Simulation summary

* W in Pm-3n, Mn migration by the interstitial mechanism: r2SCAN (remark: not checked against measurements; activation energies built on it missed their lab check) migration barrier in all three dimensions 0.95 eV
* a free-standing (101) film of 8 cation layers cut from polar orthorhombic (Pca21) HfO2, polar axis c, with 3 NH3 taken up on each face per 36 Å² cell: one-shot HSE06 on r2SCAN+rVV10 orbitals and geometries (remark: not checked against measurements; includes the effect of the field from its faces' net charge; the bare film is only metastable; it may have no barrier to the lower form; only metastable) binding energy per adsorbed NH3 relative to the pristine film (negative for favorable binding) -0.927 eV
* amorphous In-Ga-Zn-O (In:Ga:Zn = 5:1:6), O atom (bonded to 1 Ga and 2 Zn; 3.63 Å from the defect) at interstitial H (charge -1; as a hydroxyl; nearest metals Zn at 2.4 Å, Zn at 2.4 Å, In at 2.6 Å, In at 2.7 Å and Ga at 3.1 Å): r2SCAN (remark: such values missed their lab check; a learned potential made the glass; it may ionize in a larger cell; metals trap two of the electrons, and in HSE06 such forms are almost never as stable as charge +1) nuclear quadrupole coupling constant C_Q of ¹⁷O 4.34 MHz, quadrupole asymmetry parameter η 0.63
* first intermediate in the aqueous cleavage of the Si-O bond of Si(NH2)3-OSiH3 (a cluster model of silicon oxynitride) by HF2⁻ with NH4⁺, 3 further explicit waters, etchant at 1 mol/L, its parts already together, associative path; at this point: adduct: B3LYP-D4/C-PCM interatomic distance r(Si-O) for the bond to the departing group 1.683 Å, silicon–fluorine distance in the new bond 1.729 Å, angle between the newly formed bond and the leaving-group bond 92 deg